{"formula": "orthorhombic LaY2O4", "sg": "Cmcm, No. 63", "case": "(001) biaxial strain, ε = +1.5%", "xc": "r²SCAN", "distance from oxygen to the furthest atom in its first coordination sphere [angstrom]": 2.602, "relative change in the (001) interplanar spacing [%]": -1.251}
{"formula": "orthorhombic ScNbO4 (scandium niobate)", "sg": "Cmmm, No. 65", "case": "uniaxial [100] strain of +0.8%", "xc": "GGA-PBEsol", "distance from oxygen to the furthest atom in its first coordination sphere [angstrom]": 2.139, "avg. transverse strain ε_T [%]": -0.112}
{"formula": "orthorhombic BiNbO4 (bismuth niobate)", "sg": "Cmc21, No. 36", "xc": "HSE", "distance from oxygen to the furthest atom in its first coordination sphere [angstrom]": 2.316}
{"formula": "alpha-O", "sg": "C2/m", "case": "at 3 GPa", "xc": "HSE06+D3", "distance from oxygen to the furthest atom in its first coordination sphere [angstrom]": 1.208, "volume change [%]": -24.97}
{"formula": "orthorhombic CaCdCu4O6", "sg": "Pmm2, No. 25", "case": "(001) biaxial strain, ε = -0.5%", "xc": "r²SCAN", "distance from oxygen to the furthest atom in its first coordination sphere [angstrom]": 2.010, "relative change in the (001) interplanar spacing [%]": 0.717}
{"formula": "C24H12Cl4N4O2S8", "sg": "P-1", "case": "at 0.5 GPa", "xc": "r²SCAN+D3(BJ)", "distance from oxygen to the furthest atom in its first coordination sphere [angstrom]": 1.254, "volume change [%]": -3.127}
{"formula": "orthorhombic Mg2PdO3", "sg": "Immm, No. 71", "xc": "r²SCAN", "distance from oxygen to the furthest atom in its first coordination sphere [angstrom]": 2.281}
{"formula": "triclinic silver dimolybdate", "case": "(100) biaxial strain, ε = -2%", "xc": "HSE", "distance from oxygen to the furthest atom in its first coordination sphere [angstrom]": 2.077, "relative change in the (100) interplanar spacing [%]": 1.399}
{"formula": "triclinic C16H10ZnN4O2", "sg": "P-1, No. 2", "case": "P = 4 GPa", "xc": "HSE06+D3", "distance from oxygen to the furthest atom in its first coordination sphere [angstrom]": 1.289, "volume change [%]": -14.79}
{"formula": "La2Zr2O7", "sg": "C2/m", "case": "+1.5% biaxial strain in the (001) plane", "xc": "HSE", "distance from oxygen to the furthest atom in its first coordination sphere [angstrom]": 2.032, "relative change in the (001) interplanar spacing [%]": -1.944}
{"formula": "triclinic C7H8O2Te", "sg": "P-1, No. 2", "case": "P = 2 GPa", "xc": "r²SCAN+D3(BJ)", "distance from oxygen to the furthest atom in its first coordination sphere [angstrom]": 1.426, "volume change [%]": -11.33}
{"formula": "post-perovskite Fe2O3", "sg": "Cmcm", "case": "-1.2% biaxial strain in the (010) plane", "xc": "r²SCAN", "distance from oxygen to the furthest atom in its first coordination sphere [angstrom]": 2.014, "relative change in the (010) interplanar spacing [%]": 0.666}
{"formula": "La2NiO4", "sg": "Cmce", "xc": "GGA-PBEsol", "distance from oxygen to the furthest atom in its first coordination sphere [angstrom]": 2.340}
{"formula": "monoclinic C2H5O3Re", "sg": "P21/c, No. 14", "case": "P = 4.5 GPa", "xc": "HSE06+D3", "distance from oxygen to the furthest atom in its first coordination sphere [angstrom]": 1.703, "volume change [%]": -19.57}
{"formula": "orthorhombic Bi2GeO5", "sg": "Cmc21, No. 36", "case": "uniaxial [010] strain of -3.6%", "xc": "r²SCAN", "distance from oxygen to the furthest atom in its first coordination sphere [angstrom]": 2.774, "avg. transverse strain ε_T [%]": 0.961}
{"formula": "orthorhombic Zr4P3O", "sg": "Cmmm, No. 65", "xc": "r²SCAN", "distance from oxygen to the furthest atom in its first coordination sphere [angstrom]": 2.511}
{"formula": "orthorhombic Ba4Mg4AsP3O2", "sg": "Amm2, No. 38", "case": "(010) biaxial strain, ε = -1.5%", "xc": "HSE", "distance from oxygen to the furthest atom in its first coordination sphere [angstrom]": 2.160, "relative change in the (010) interplanar spacing [%]": 0.153}
{"formula": "MnTiVO4", "sg": "Cm", "case": "-0.8% biaxial strain in the (010) plane", "xc": "GGA-PBEsol", "distance from oxygen to the furthest atom in its first coordination sphere [angstrom]": 2.123, "relative change in the (010) interplanar spacing [%]": 0.659}
{"formula": "orthorhombic perovskite SRO", "xc": "r²SCAN", "distance from oxygen to the furthest atom in its first coordination sphere [angstrom]": 1.989}
{"formula": "C18H10Cl2O2S2", "sg": "P-1", "case": "+0.75% uniaxial strain along [100]", "xc": "HSE06+D3", "distance from oxygen to the furthest atom in its first coordination sphere [angstrom]": 1.224, "avg. transverse strain ε_T [%]": -0.133}
{"formula": "monoclinic C29H23OP", "sg": "Cc, No. 9", "case": "P = 0.5 GPa", "xc": "rVV10", "distance from oxygen to the furthest atom in its first coordination sphere [angstrom]": 1.513, "volume change [%]": -3.593}
{"formula": "monoclinic C4O2Se4", "sg": "P21/c, No. 14", "case": "(010) biaxial strain, ε = -0.75%", "xc": "HSE06+D3", "distance from oxygen to the furthest atom in its first coordination sphere [angstrom]": 1.202, "relative change in the (010) interplanar spacing [%]": 0.512}
{"formula": "monoclinic LiCrO2 (lithium chromium oxide)", "sg": "C2/m, No. 12", "case": "(001) biaxial strain, ε = +0.75%", "xc": "GGA-PBEsol", "distance from oxygen to the furthest atom in its first coordination sphere [angstrom]": 2.130, "relative change in the (001) interplanar spacing [%]": -0.424}
{"formula": "Li2O", "sg": "Pnma", "xc": "HSE", "distance from oxygen to the furthest atom in its first coordination sphere [angstrom]": 2.064}